Simulation summary

Crystal; Method; Remark; E_seg relative to the same defect in bulk ZrN (negative = bound) [eV]
diffusion of the interstitial Cu along the Σ5 (210)[001] symmetric tilt grain boundary in rock-salt ZrN; GGA-PBEsol; not checked against measurements; -7.41